compound & symmetry & method & remark & energy relative to the composition-weighted average of MgHN and CaHN in their Ama2 forms [meV atom⁻¹] \\
\hline
CaMgH2N2 & Pnnm & PBEsol & doubtful: the cell and its end members may not have kept one structure & 72.00 \\